DFT results

## Ge2Sn2TeSSe2 (Cm), at 0.5 GPa
TPSS results
calculated E_gap: 0.43 eV

## Ge2SnSSe2 (Imm2, #44)
HSE results
calculated E_gap: 0.18 eV

## InAlO3 (R3c, #161)
DFT-LDA results
calculated E_gap: 2.43 eV

## In4Sb3PS4 (Cm, #8), at the lattice parameters of In4As3PS4
r²SCAN results
calculated E_gap: 0.00 eV

## MnAu6Li (C2/m, #12)
LDA+SOC results
calculated E_gap: 0.00 eV

## VS (I41md, #109), at the lattice parameters of NbS
HSE12s results
calculated E_gap: 0.00 eV

## Mn3N2 (I4/mmm, #139), ε = +3% along [001], all other strain components zero
PBEsol+DMFT results
remark: not the ground state
calculated E_gap: 0.00 eV

## CrMoRu6 (P-6m2, #187), +3% [11-20] uniaxial strain
r²SCAN results
calculated E_gap: 0.00 eV